Calculated properties

Task: estimate the PBEsol on rescaled r2SCAN geometries result for a free-standing 1.85 nm thick (010) film of TiSi2 (space group Fddd) (with a the shortest axis and c the longest, 27 atomic layers, both faces Si-terminated and cut 0.72 Å above the next Ti layer) (remark: this method missed its lab check on elements' work functions).
Answer: Φ 4.51 eV

Task: estimate the DFT (r2SCAN) result for an additional F atom in a-Ti$_{42}$Si$_{8}$N$_{50}$ (in one cell, at the highest saddle of the easiest endless path, with nearby atoms Ti 2.01, Ti 2.03, Ti 2.07, N 2.30, Ti 2.49 Å away, without zero-point energy) (remark: not checked against measurements; a most stable site has a host atom moved to another place, and a lower one may have been missed; for H in metallic glasses such barriers are mostly above the measured ones; a learned potential made the glass).
Answer: activation energy for diffusion 2.18 eV

Q: What does r2SCAN+rVV10 give for a wurtzite AlN(0001) slab between two NiAl(110) contacts held at equal potential (8 cation planes thick, CsCl-type NiAl strained to fit the film, abrupt single-domain model, planes counted from the interface that the polarization points away from) (remark: not checked against measurements; the electrode is strained by up to 6.0%)?
A: The g(E$_{F}$) for cation layer 7 is 0.0024 per eV per cation and the g(E$_{F}$) for cation layer 8 is 0.020 per eV per cation.

Task: estimate the ωB97M-V/C-PCM//B3LYP-D4 result for the aqueous cleavage of the Si-Ge bond of Si(GeH3)(OH)2-GeH3 (a cluster model of SiGe) by HF2⁻ with NH4⁺ (3 further explicit waters, etchant at 1 mol/L, its parts already together, associative path) (remark: this method missed its lab check).
Answer: Gibbs free energy of association of the separated reactants into the reactant complex at 25 °C 16.9 kJ mol⁻¹, free energy of the Si–F bond-forming transition state TS1 relative to the isolated reactants at 25 °C 48.7 kJ mol⁻¹, Gibbs energy change from the separated reactants to the first intermediate (adduct) at 25 °C 34.5 kJ mol⁻¹, ΔG‡(TS2) with respect to the separated reactants for Si–Ge bond scission at 25 °C 38.0 kJ mol⁻¹, free energy of intermediate 2, with the bond cleaved and a new group on the centre, relative to the isolated reactants at 25 °C 22.6 kJ mol⁻¹ and ΔG‡ of TS3 (step with 3 H transfers) with respect to the separated reactants at 25 °C 31.3 kJ mol⁻¹

Task: estimate the hybrid DFT (HSE06) result for Cl_O in a-InGaZnO$_{4}$ (cooling rate 270 K/ps) (at an O site originally bonded to Ga at 1.87 Å, Zn at 2.03 Å, Zn at 2.05 Å, In at 2.26 Å) (remark: a learned potential made the glass; not checked against measurements; one site in one model; includes a lasting rearrangement of the glass).
Answer: reaction energy for filling the oxygen vacancy with ½Cl$_{2}$ (charge state 0 → +1, Fermi level at the CBM, negative if favorable) -1.97 eV and reaction energy for filling the oxygen vacancy with ½Cl$_{2}$ (charge state +2 → +1, Fermi level at the CBM, negative if favorable) -1.48 eV

Task: estimate the DFT (r2SCAN) result for an In atom (bonded to 6 O; 3.86 Å from the defect) at interstitial H (charge -1; as H on metal; nearest metals In at 1.8 Å, In at 2.1 Å, In at 2.8 Å, In at 2.8 Å and In at 2.8 Å) in amorphous In-Ga-Zn oxide (In:Ga:Zn = 10:1:1) (remark: such values missed their lab check, which had only other elements; a learned potential made the glass; usually not the lowest form at this charge).
Answer: ¹¹⁵In nuclear quadrupole coupling constant (C_Q) 120 MHz and asymmetry η$_{Q}$ of the quadrupole coupling tensor 0.48

Q: What does rev-vdW-DF2//r2SCAN+rVV10 give for the reaction Hf(Me2amd)* + F* + H(Me2amd)(g) → Hf(Me2amd)2* + HF(g) (Me2amd = N,N'-dimethylacetamidinate) at a top Hf atom (originally bonded to 5 F and 1 O) on amorphous HfO2 with 6.7 F per nm² (1.19 nm² cell) (remark: not checked against measurements; a state may be metastable; crowded by its periodic images; one patch of a glass that a learned potential made; the surface is metastable, as it has a lower form)?
A: The reaction energy for uptake of the ligand is 0.31 eV.

Task: estimate the transition-state theory on optB88-vdW//r2SCAN+rVV10 result for the reaction SiHCl3 → SiHCl2* + Cl* on amorphous Al2O3 with 7.2 OH per nm² (1.11 nm² cell, gas at 10 Pa) (remark: r2SCAN+rVV10 missed its lab check on sticking probabilities; includes a surface proton's move; one patch of a glass that a learned potential made; other bonds change too; the slab has a lower form; with estimated vibrations).
Answer: log10 of the rate constant from the adsorbed state in s⁻¹ at 250 °C 10.6

Q: What does LC-ωPBE-D3(BJ)/SMD//B3LYP-D4 give for the aqueous cleavage of the Si-O bond of Si(OH)-O at a corner of the cage Si4O6, whose other corners bear H (a cluster model of SiO2) by HF2⁻ (3 further explicit waters, etchant at 1 mol/L, associative path) (remark: this method missed its lab check; the change with temperature is unreliable)?
A: The log10 of the per-bond transition state theory rate in s⁻¹ at 80 °C in 1 M etchant is 5.6.

Task: estimate the scalar-relativistic r2SCAN result for an isolated pair of neutral Cu and Ba atoms (lowest electronic state found, relative to the separate atoms) (remark: not checked against measurements).
Answer: two-body interaction energy at 0.7 Å separation 736.8 eV, two-body interaction energy at 0.8 Å separation 438.2 eV, two-body interaction energy at 0.9 Å separation 261.1 eV, two-body interaction energy at 1 Å separation 158.5 eV, two-body interaction energy at 1.1 Å separation 98.65 eV and two-body interaction energy at 1.2 Å separation 62.67 eV

Task: estimate the scalar-relativistic r2SCAN result for the isolated neutral Cl–I diatomic system (lowest electronic state found, relative to the separate atoms) (remark: not checked against measurements).
Answer: two-body interaction energy at 2 Å separation -1.078 eV and two-body interaction energy at 2.2 Å separation -2.281 eV

Q: What does PBE0-D3(BJ) give for gaseous BaCl2?
A: The electric dipole moment is 6.98 D, the E$_{HOMO}$ is -7.61 eV, the calculated E$_{gap}$ (HOMO-LUMO) is 5.78 eV, the zero-point energy (ZPE) is 3.5 kJ mol⁻¹, the molar entropy under standard conditions of pressure, 298 K is 315 J/(mol K) and the harmonic wavenumber of the most intense infrared absorption is 272 cm-1.

Q: What does r2SCAN+rVV10 give for a free-standing (112) film of 6 cation layers cut from anatase (I41/amd) TiO2 (with 4 H2O taken up on each face per 29 Å² cell) (remark: not checked against measurements)?
A: The eff. coordination no., cation layer 1 from the surface, avg. of both faces is 5.6, the eff. coordination no., cation layer 2 from the surface, avg. of both faces is 5.9 and the eff. coordination no., cation layer 3 from the surface, avg. of both faces is 6.0.

Q: What does a collision-limit estimate on ωB97M-V//PBE0-D3(BJ) with Lindemann falloff give for the gas-phase reaction CH2CHI → CH2CH + I (remark: not checked against measurements)?
A: The upper-limit log10 k (k in s⁻¹) at 300 °C with 100 Pa of N$_{2}$ as bath gas is -9.7.

Task: estimate the HSE06 on r2SCAN+rVV10 geometries result for ZrO$_{2}$ in the tetragonal P42/nmc phase with 6.25% silicon substitution on the cation sublattice (clamped to the polar phase's (001) plane at -2% biaxial strain, in its own lowest orientation, one quasi-random Zr30Si2O64 cell) (remark: not checked against measurements).
Answer: E$_{HOMO}$ − E$_{HOMO}$(polar Pca2_1 film), anion-aligned -0.20 eV and E$_{CBM}$ − E$_{CBM}$(polar Pca21 film), aligned at the anions 0.22 eV

Task: estimate the PBE0-D3(BJ)/SMD//B3LYP-D4 result for the aq. reaction yielding H$_{2}$O + SiF$_{2}$(OH)(OP(O)(OH)$_{2}$) from H$_{3}$PO$_{4}$ + SiF$_{2}$(OH)$_{2}$ (undissociated molecules at 1 mol/L in pure water, no explicit solvent) (remark: checked against only a few measurements).
Answer: reaction free energy at 25 °C 21.1 kJ mol⁻¹

Q: What does HISS give for one added water molecule (whole or as two hydroxyls) in amorphous In-Zn oxide (In:Zn = 1:2) (at a site beside a void where it rests at charge 0 as two hydroxyls, with O bonded to Zn at 1.99 Å, In at 2.18 Å, In at 2.36 Å, and O bonded to In at 2.20 Å, In at 2.21 Å, Zn at 2.46 Å) (remark: a learned potential made the glass; not checked against measurements, and a related check on crystals missed; one site in one model)?
A: The energy of two hydroxyls relative to the intact molecule is -0.77 eV.

Q: What does PBE0-D3(BJ)//ωB97X-D3(BJ) give for an intermediate of the gas-phase ligand exchange YCl3 + BH3 → YHCl2 + BH2Cl (singlet, with both the old and the new bonds) (remark: not checked against measurements)?
A: The enthalpy minus the summed enthalpies of the isolated reactants, all at 298 K is -130.1 kJ mol⁻¹.

Q: What does r2SCAN+rVV10 give for polar orthorhombic (Pca21) Hf0.5Zr0.5O2 with Ba on 3.12% of the cation sites and compensating vacancies on 1.56% of the O sites (stress-free, one quasi-random Zr16Hf15BaO63 cell, single domain, axis 1 the long one and 3 along the polarization as counted from fluorite)?
A: The clamped-ion piezoelectric constant e33 is 0.60 C/m², the internal-strain contribution to the piezoelectric constant e33 is -2.11 C/m² and the elastic stiffness coefficient C33, clamped-ion contribution is 422 GPa.

Task: estimate the RPBE//rev-vdW-DF2 result for Ti(C$_{2}$H$_{5}$)Cl$_{3}$(ads) → Ti(C$_{2}$H$_{4}$)Cl$_{3}$(ads) + H(ads) on Al-terminated γ-TiAl(110) (remark: further bonds break past the saddle).
Answer: activation energy (E$_{a}$) relative to the adsorbed reactant state 0.85 eV

Q: What does harmonic transition-state theory on optB88-vdW//rev-vdW-DF2 give for splitting of adsorbed CH into adsorbed carbon and adsorbed H on Si-terminated TaSi$_{2}$(10$\bar{1}$2) (remark: the same calculation in rev-vdW-DF2 missed its lab check on barriers; the surface itself rearranges)?
A: The log10 of the forward rate constant in s⁻¹ at 200 °C is -1.2, the log10 of the forward rate constant in s⁻¹ at 300 °C is 1.3, the log10 of the forward rate constant in s⁻¹ at 400 °C is 3.1 and the lg(k$_{rev}$/s⁻¹) at 300 °C, site-normalised, unit coverages is 7.3.

Task: estimate the LDA on r2SCAN+rVV10 geometries result for a polar Pca2_1 Hf$_{0.5}$Zr$_{0.5}$O$_{2}$(001) slab between the (110) faces of two molybdenum electrodes shorted together (8 cation planes thick, ordered alloy, bcc Mo strained to fit the film, abrupt single-domain model, polarization counted from cubic fluorite, with 1 O removed for each outermost cation at its top interface, polarized away from the top interface) (remark: not checked against measurements).
Answer: electric field in the film perpendicular to the interfaces (positive in the polarisation direction) 0.8 MV/cm

Q: What does vdW-DF2 give for clean RuAl(110) with adsorbed HfI$_{4}$ (coverage 1.00 per nm², intact) (remark: the same calculation in r2SCAN+rVV10 missed its lab check; partly dissociated, with a bond stretched by over 18%)?
A: The ΔE$_{ads}$ (negative means binding) is -2.58 eV.

Q: What does harmonic transition-state theory on r2SCAN+rVV10//rev-vdW-DF2 give for the F-transfer step from adsorbed SiHF$_{3}$ to the W(110) surface, SiHF$_{3}$* → SiHF$_{2}$* + F* (remark: the same calculation in rev-vdW-DF2 missed its lab check on barriers; it probably has a faster way to split; the saddle is mainly another motion than the bond's breaking)?
A: The log10 of the forward rate constant in s⁻¹ at 200 °C is 10.0, the log10 of the forward rate constant in s⁻¹ at 300 °C is 10.3, the log10 of the forward rate constant in s⁻¹ at 400 °C is 10.5, the lg(k$_{rev}$/s⁻¹) at 300 °C, site-normalised, unit coverages is -1.8 and the log10 of the reactive sticking coefficient at 300 °C is -2.3.